cubic scandium oxide (space group Ia3̄, #206), Crᵢ by r²SCAN -> distance between Cr and its nearest neighbor O in the +5 charge state 1.78 Å, distance between Cr and its nearest neighbor O in the +4 charge state 1.88 Å, distance between Cr and its nearest neighbor O in the +3 charge state 1.99 Å, distance between Cr and its nearest neighbor O in the +2 charge state 2.04 Å, distance between Cr and its nearest neighbor O in the +1 charge state 2.10 Å, distance between Cr and its nearest neighbor O in the 0 charge state 2.13 Å
amorphous SiO₂ surface with OH at an areal density of 4.1 nm⁻², C atom (in a molecule with no bond to the surface; bonded to H, 2 C and Hf; one of 10 alike) of intact adsorbed HfCp2Me2, adsorbed at a surface density of 0.69 × 10¹⁴ per cm² by r2SCAN ΔSCF on r2SCAN+rVV10 geometries (remark: not checked against measurements; one small patch, and a learned potential made the glass; the surface is metastable, as it has a lower form) -> core-level C 1s binding-energy shift (relative to C bonded to H, 2 C and Hf in gaseous HfCp2Me2) -0.37 eV, initial-state part of the C 1s shift (relative to C bonded to H, 2 C and Hf in gaseous HfCp2Me2) 0.22 eV, final-state (screening) part of the C 1s shift (relative to C bonded to H, 2 C and Hf in gaseous HfCp2Me2) -0.59 eV
hydrogen-covered silicon (001)-2×1 surface containing rebonded SB steps, reaction SiHCl3(g) + H* → SiHCl2* + HCl(g) (exchange with a surface group; the two bonds swap partners) at a surface Si atom that is rebonded to a step, A = 4.73 nm² per surface cell by transition-state theory on r2SCAN+rVV10 (remark: not checked against measurements) -> common logarithm of the barrier-crossing frequency per free site, in s⁻¹, from the gas at 1 Torr and 400 °C -9.8, common logarithm of the barrier-crossing frequency per free site, in s⁻¹, from the gas at 1 Torr and 600 °C -6.9, common logarithm of the barrier-crossing frequency per free site, in s⁻¹, from the gas at 1 Torr and 800 °C -5.1, common logarithm of the barrier-crossing frequency per free site, in s⁻¹, from the gas at 1 Torr and 1000 °C -3.8, log10 k (s⁻¹) for barrier crossing from the adsorbed state, 400 °C -0.7, log10 k (s⁻¹) for barrier crossing from the adsorbed state, 600 °C 2.4
periclase (magnesium oxide), Sn(Mg), most stable geometry for each charge state by HSE (remark: not checked against measurements) -> relaxation volume of the defect with charge 0 17.3 Å3, dE_f/dε for biaxial strain in the (001) plane, tension positive, q = 0 -246 meV/%, formation energy change per unit tensile strain under [110] uniaxial stress, defect charge 0 -117 meV/%